Calculated properties

[PBE0-D3(BJ)//ωB97X-D3(BJ)] reaction Ir(CO)(NO)(g) → Ir(NO)(g) + CO(g) (remark: not checked against measurements): ΔE_diss(0 K) = 2.75 eV
[LAK ΔSCF on r²SCAN geometries] InGaZnO4 in a low-density amorphous state at 5.53 g/cm³, In atom (with a share of the trapped electrons; neighbours O at 2.08, 2.18 and 2.18 Å; nearest metal In at 2.87 Å; 2.18 Å from the defect) at an O vacancy (charge 0; the missing O was bonded to 3 In and 1 Ga; nearest metals In at 2.2 Å, Ga at 2.2 Å, In at 2.4 Å, In at 2.8 Å and In at 3.0 Å) (remark: not checked against measurements; a learned potential made the glass): ΔBE(In 3d) relative to the In mean in the defect-free film = 0.59 eV
[r²SCAN+rVV10] β2(2×4) reconstruction of otherwise bare GaAs(001), reaction C2H5* → H* + C2H4(g) (β-hydride elimination; the group's β H atom goes to a surface Ga atom that is bonded to its site) at the two atoms of one dimer (As-C2H5 and bare As), first-layer dimer, supercell area 2.55 nm²: product-state bond length of the newly formed H–Ga bond = 1.55 angstrom
[LDA on r²SCAN+rVV10 geometries] Pca2_1 Hf0.5Zr0.5O2 (100) slab in vacuum (6 cation layers), polar axis c, Hf and Zr in alternate planes, 1×2 cell, bare, doped with 1 Ge for Hf per 51 Å² cell, dopants in the middle layers (remark: not checked against measurements; includes the doped film's leaving its phase; its sign can depend on which middle layer the dopants took): dopant-induced change in the vacuum energy difference across the slab (surface with higher E_vac before doping minus the opposite surface) = -0.11 eV